DFT results

Q: What does v2-sregTM give for Cd2STe (R3m)?
A: The calculated smallest valence-to-conduction band gap at the same k-point is 0.251 eV.